r²SCAN gives O vacancy in the vicinity of the a-InGaZnO4/a-SiO2 interface (model no. 2) (3.0 Å into the amorphous SiO2 from interface 2, at a site bonded to 2 Si) (remark: one site in one model; shallow levels aren't counted) a stable charge state across the a-InGaZnO4 band gap of 2 e.
TASK predicts that near-interface W_Ga in an a-Al2O3/a-InGaZnO4 stack (2.4 Å into the amorphous InGaZnO4 from interface 1) (remark: one site in one model; shallow levels aren't counted) has a stable charge state across the a-InGaZnO4 band gap of 3 e.